Computed values

Formula	Symmetry	Case	Functional	Remark	Result
Ge2Si5C	P3m1, trigonal	under an applied pressure of 12 GPa	M11-L	-	electronic density of states near the Fermi level (within about 0.2 eV) 0.086 states/eV per atom
InLa2Te	Cmcm, orthorhombic	-	r2SCAN	-	electronic density of states near the Fermi level (within about 0.2 eV) 0.641 states/eV per atom
GeSe3	P21/m, monoclinic	under biaxial strain of +1.6% in the (001) plane	PBEsol	-	electronic density of states near the Fermi level (within about 0.2 eV) 0.064 states/eV per atom
BiAg6Au2	Immm, orthorhombic	under an applied pressure of 6 GPa	r²SCAN-L	doubtful: the k-mesh, or the interpolation on it, may be too coarse	electronic density of states near the Fermi level (within about 0.2 eV) 0.242 states/eV per atom
PbSnInMg	P4mm, tetragonal	-	TM	-	electronic density of states near the Fermi level (within about 0.2 eV) 0.419 states/eV per atom
Cu2YGeP	I4mm, tetragonal	-	r²SCAN+rVV10	-	electronic density of states near the Fermi level (within about 0.2 eV) 0.442 states/eV per atom
MoW2ZrSi4	C2/m, monoclinic	-	HSE06	-	electronic density of states near the Fermi level (within about 0.2 eV) 0.302 states/eV per atom
Sc5Ru4Ga	P4/mmm	-	r2SCAN	doubtful	electronic density of states near the Fermi level (within about 0.2 eV) 0.592 states/eV per atom
Sn4N5	C2/m, monoclinic	-	HSE06	-	electronic density of states near the Fermi level (within about 0.2 eV) 0.158 states/eV per atom
Al3Fe5	Cmmm, orthorhombic	-	LDA	-	electronic density of states near the Fermi level (within about 0.2 eV) 0.918 states/eV per atom; electron spin polarization in an energy window around E_F -31.66 %; Hill-averaged shear modulus G_H 132.1 GPa; modulus of elasticity (Hill average) 332.1 GPa; max. atomic spin moment m_s 1.939 μB; Poisson's ratio from the Hill-averaged bulk and shear moduli 0.257
Al3Ag2	I4/mmm, tetragonal	with the lattice vectors of Ru2Al3	rSCAN	-	electronic density of states near the Fermi level (within about 0.2 eV) 0.380 states/eV per atom
Sn2CdPbSe4	I4/mmm, tetragonal	with the lattice vectors of PbCdSn2S4	SCAN	-	electronic density of states near the Fermi level (within about 0.2 eV) 0.065 states/eV per atom
Ti4O5	I4/m, tetragonal	under biaxial strain of -1% in the (001) plane	HSE06	-	electronic density of states near the Fermi level (within about 0.2 eV) 0.259 states/eV per atom; strain energy 3.140 meV atom⁻¹; ⟨σ_∥⟩ (tension positive) -5.371 GPa
W3Zr2Nb3	Immm, orthorhombic	with the lattice vectors of Nb3V2W3	HSE06	-	electronic density of states near the Fermi level (within about 0.2 eV) 0.701 states/eV per atom
Ru	Fm-3m	+1% biaxial strain in the (111) plane	LDA	-	electronic density of states near the Fermi level (within about 0.2 eV) 1.049 states/eV per atom; mean Fermi velocity ⟨v_F⟩ 6.972 10⁵ m/s; strain energy 6.005 meV atom⁻¹; ⟨σ_∥⟩ (tension positive) 7.436 GPa
Au4AgBa2Sb3	P-4m2, tetragonal	ε_[110] = +0.75%, uniaxial	r2SCAN	-	electronic density of states near the Fermi level (within about 0.2 eV) 0.270 states/eV per atom; strain energy 0.121 meV atom⁻¹; σ (uniaxial, tension positive) 0.285 GPa
SnRh2Np2	P4/mbm, tetragonal	uniaxial [001] strain of +3%, laterally clamped	rVV10	-	electronic density of states near the Fermi level (within about 0.2 eV) 1.857 states/eV per atom; electron spin polarization in an energy window around E_F 70.09 %; max. atomic spin moment m_s 3.144 μB
ordered Hf0.5Ti0.5Au	C2/m, monoclinic	-	r2SCAN	-	electronic density of states near the Fermi level (within about 0.2 eV) 0.482 states/eV per atom; electron spin polarization in an energy window around E_F 16.71 %; max. atomic spin moment m_s 1.221 μB
Co4NiGe2	R-3m, rhombohedral	under biaxial strain of +0.75% in the (0001) plane	r2SCAN	-	electronic density of states near the Fermi level (within about 0.2 eV) 0.543 states/eV per atom; electron spin polarization in an energy window around E_F 6.63 %; max. atomic spin moment m_s 1.329 μB
Ga2IrHf5	I4/mmm, tetragonal	-	vdW-DF-C09	-	electronic density of states near the Fermi level (within about 0.2 eV) 0.737 states/eV per atom
ordered Hg0.8Cd0.2S0.6Se0.4	R3m, rhombohedral	-	HSE06	-	electronic density of states near the Fermi level (within about 0.2 eV) 0.285 states/eV per atom
Al4Co3Pt	P4/mmm, tetragonal	-	HSE06	-	electronic density of states near the Fermi level (within about 0.2 eV) 0.130 states/eV per atom
ordered NbW0.5Mo0.5	Fm-3m, cubic	-	HSEsol	-	electronic density of states near the Fermi level (within about 0.2 eV) 0.506 states/eV per atom; mean Fermi velocity ⟨v_F⟩ 9.242 10⁵ m/s
V3PbC	Cmcm	at 4 GPa	OFR2	-	electronic density of states near the Fermi level (within about 0.2 eV) 0.637 states/eV per atom